At the r²SCAN on HSE06 geometries level, the point defect Ag_{Ge} in rutile germanium oxide (charge 0, spin 1/2, about D2h symmetry, nucleus: O with 3 Ge at 1.86 to 1.89 Å, 4.38 Å from the atom with the most spin, mean of 2 alike) (remark: in a test radical the isotropic part was over 25% off the all-electron value) shows a Fermi contact hyperfine coupling a_iso of ¹⁷O of -17.3 MHz and a uniaxial hyperfine constant b of the oxygen-17 nucleus (A∥ = a + 2b) of -4.40 MHz.
According to r2SCAN, interstitial H near the interface of orthorhombic HfO2(100) on amorphous SiO2 (2.8 Å into the amorphous SiO2 from interface 2, bonded to 1 O at charge +1, bonded to 1 Hf + 1 Si at charge -1) (remark: one site in one model; shallow levels aren't counted; its depth differs with its charge) has a preferred charge state with E_F at the top of the valence band of orthorhombic HfO2 of 1 e and a preferred charge state with E_F at the bottom of the conduction band of orthorhombic HfO2 of -1 e.
At the PBEsol on HSE06 geometries level, N on O's site next to N on O's site in Si2N2O [Cmc21] (charge -1, spin 1/2, about Cs symmetry, nucleus: Si with 4 N at 1.70 to 1.73 Å, 1.7 Å from the atom with the most spin, mean of 2 alike) (remark: this charge is never the stable one; the isotropic part lacks core polarization) shows a Fermi-contact hyperfine coupling a for silicon-29 of 24.4 MHz and a ²⁹Si dipolar hyperfine coupling T (A∥ = a_iso + 2T) of -0.82 MHz.
According to r²SCAN+rVV10, one He atom in a-MgAl2O4 (most stable site in a single supercell, center 2.47 Å from the nearest unperturbed host atom, shortest guest–host distance d(He–Al) = 2.49 Å, static) (remark: a learned potential made the glass) has a q_Bader(He) of -0.04 e, a maximum host-atom displacement of 0.05 Å and a host strain energy of 0.01 eV.